* α-CF4 (C2/c), at 3 GPa: r2SCAN+D3(BJ) calculated E_gap 11.00 eV
* Pb₂BiTaO₆ (C2/m), -3% biaxial strain parallel to (100), zero out-of-plane strain: rev-vdW-DF2 calculated E_gap 1.74 eV
* IrCo₅Ni₄ (P3m1), at 7.5 GPa: r2SCAN-L calculated E_gap 0.00 eV
* SrTlO₆Br (P312), constrained to the SrTlO₆I lattice: HSE06 (remark: doubtful: two programs disagree under PBEsol) calculated E_gap 2.31 eV
* Ca2SnO4 (Pbam), +1% biaxial strain in the (100) plane: HSE06 calculated E_gap 4.45 eV; vs lab value: unstrained Ca2SnO4 (Pbam): band gap 5.05 eV
* LaIrPd (Imma), (001)-plane biaxial strain: +3%: HSE06 calculated E_gap 0.00 eV
* Ni₉GaGe₂ (I4/mmm), I4/mmm ordered phase, 67% dissimilar pairs: r2SCAN calculated E_gap 0.00 eV
* Ge₂Sb₂Se₅ (Cm), +1% strain applied along the [100] axis: HSEsol (remark: doubtful: the cells may differ in a second way, such as a distortion that only some of them made, so their differences needn't come from the stated change) calculated E_gap 0.29 eV
* LaGa₂ (P6/mmm): HSE06 calculated E_gap 0.00 eV; vs lab value: band gap 0 eV (a metal, no gap)
* Cu₄FeSi₂S₇ (C2): HSE06 (remark: not the ground state) calculated E_gap 2.39 eV
* PtTaNbTe₆ (Cm): HSE06 calculated E_gap 0.00 eV
* Ag₄SnSiS₂Te₄ (Cm), [010] axis strained by +3.6%, remaining dimensions unchanged: HSE06 calculated E_gap 0.81 eV